amorphous HfO$_{2}$ with 6.7 OH per 100 Å² of surface, reaction [C2H3O2]* + Hf(NEtMe)4 → NEtMe* + [C2H3O2]Hf(NEtMe)3* (Hf(NEtMe)4 = tetrakis(ethylmethylamido)hafnium) at a full inhibitor layer of acetic acid (bound by AcOH + OH* → C2H3O2* + H2O; 6.7 per nm²), less one molecule per cell,, 1.19 nm² supercell, gas pressure 10 Pa by transition-state theory on r²SCAN+rVV10 (remark: not checked against measurements; an unconfirmed saddle; crowded by its periodic images; one patch of a glass that a learned potential made; with estimated vibrations) → log10(A / s⁻¹) for the reaction from the adsorbed state at 250 °C 13.1, base-10 logarithm of the unimolecular rate constant from the adsorbed state in s⁻¹ at 250 °C -5.1
bare Ru(10-10), reaction BuSH → C4H9S* + H* (by C-H scission; BuSH = butanethiol), 0.92 nm² cell, gas at 10 Pa by transition-state theory on r²SCAN+rVV10 (remark: this method missed its lab check on sticking probabilities; its electronic state is in doubt; r2SCAN+rVV10's magnetism here may be an artefact; with estimated vibrations) → log10(A / s⁻¹) for the reaction from the adsorbed state at 250 °C 12.8, base-10 logarithm of the unimolecular rate constant from the adsorbed state in s⁻¹ at 250 °C 7.4
amorphous SiO2 with 4.1 F per nm², reaction aniline → NHPh* + H* (by N-H scission, opening one of the surface's Si-O bonds), 1.45 nm² cell, gas at 10 Pa by transition-state theory on r²SCAN+rVV10 (remark: this method missed its lab check on sticking probabilities; one patch of a glass that a learned potential made; the slab has a lower form; with estimated vibrations) → log10(A / s⁻¹) for the reaction from the adsorbed state at 250 °C 11.7, base-10 logarithm of the unimolecular rate constant from the adsorbed state in s⁻¹ at 250 °C -1.4
clean (110) facet of W, reaction Hf(OtBu)4 → Hf(OtBu)3* + OtBu* (Hf(OtBu)4 = tetrakis(tert-butoxo)hafnium) at a full inhibitor layer of bis(dimethylamino)dimethylsilane (bound by SiMe2(NMe2)2 → SiC4H12N* + C2H6N*; 1.3 per nm²), 1.48 nm² supercell, gas pressure 10 Pa by transition-state theory on r²SCAN+rVV10 (remark: not checked against measurements; from a constrained structure, not a true saddle; the inhibitors move aside, over an unknown barrier; with estimated vibrations) → log10(A / s⁻¹) for the reaction from the adsorbed state at 250 °C 9.8, base-10 logarithm of the unimolecular rate constant from the adsorbed state in s⁻¹ at 250 °C -20.0
amorphous Si$_{3}$N$_{4}$ surface with 4.3 NH$_{2}$ nm⁻² and 4.3 NH nm⁻², reaction Mo(CO)6 → Mo(CO)5* + CO at a full inhibitor layer of acetylacetone (enol) (bound by Hacac + NH2* → C5H7O2* + NH3; 3.4 per nm²), 1.16 nm² supercell, gas pressure 10 Pa by transition-state theory on r²SCAN+rVV10 (remark: not checked against measurements; from a constrained structure, not a true saddle; its edge-sharing tetrahedra may be unusually reactive; one patch of a glass that a learned potential made; the slab has a lower form; with estimated vibrations) → log10(A / s⁻¹) for the reaction from the adsorbed state at 250 °C 12.2, base-10 logarithm of the unimolecular rate constant from the adsorbed state in s⁻¹ at 250 °C -45.0
clean (110) facet of Mo, reaction MoCp2H2 → C10H11Mo* + H* (by C-H scission; MoCp2H2 = bis(cyclopentadienyl)dihydridomolybdenum) at a full inhibitor layer of acetic acid (bound by AcOH → C2H3O* + O* + ½ H2; 3.9 per nm²), less one molecule per cell,, 1.54 nm² supercell, gas pressure 10 Pa by transition-state theory on r²SCAN+rVV10 (remark: not checked against measurements; the inhibitors move aside, over an unknown barrier; with estimated vibrations) → log10(A / s⁻¹) for the reaction from the adsorbed state at 250 °C 13.4, base-10 logarithm of the unimolecular rate constant from the adsorbed state in s⁻¹ at 250 °C -1.9
amorphous Al$_{2}$O$_{3}$ with 7.2 OH per 100 Å² of surface, reaction SiMe3(NMe2) → SiMe3* + NMe2* (SiMe3(NMe2) = (dimethylamino)trimethylsilane), 1.11 nm² supercell, gas pressure 10 Pa by transition-state theory on r²SCAN+rVV10 (remark: this method missed its lab check on sticking probabilities; one patch of a glass that a learned potential made; the slab has a lower form; with estimated vibrations) → log10(A / s⁻¹) for the reaction from the adsorbed state at 250 °C 13.1, base-10 logarithm of the unimolecular rate constant from the adsorbed state in s⁻¹ at 250 °C -0.4
bare TiN(100), reaction [C2H3O2]* + Mo(cht)(CO)3 → [C2H3O2]Mo(cht)(CO)2* + CO (Mo(cht)(CO)3 = tricarbonyl(cycloheptatriene)molybdenum) at a full inhibitor layer of acetic acid (bound by AcOH → C2H3O2* + ½ H2; 5.6 per nm²), 1.78 nm² cell, gas at 10 Pa by transition-state theory on r²SCAN+rVV10 (remark: not checked against measurements; from a constrained structure, not a true saddle; with estimated vibrations) → log10(A / s⁻¹) for the reaction from the adsorbed state at 250 °C 10.8, base-10 logarithm of the unimolecular rate constant from the adsorbed state in s⁻¹ at 250 °C -31.2
clean (111) facet of Cu, reaction HfCp(NMe2)3 → Hf(C5H5)(NMe2)2* + NMe2* (HfCp(NMe2)3 = (cyclopentadienyl)tris(dimethylamido)hafnium) at a full inhibitor layer of methanesulfonic acid (bound by MeSO3H → CH3SO3* + ½ H2; 5.4 per nm²), less one molecule per cell,, 1.48 nm² supercell, gas pressure 10 Pa by transition-state theory on r²SCAN+rVV10 (remark: not checked against measurements; an unconfirmed saddle; the inhibitors move aside, over an unknown barrier; the reference layer relaxed to a lower form; with estimated vibrations) → log10(A / s⁻¹) for the reaction from the adsorbed state at 250 °C 9.8, base-10 logarithm of the unimolecular rate constant from the adsorbed state in s⁻¹ at 250 °C -6.8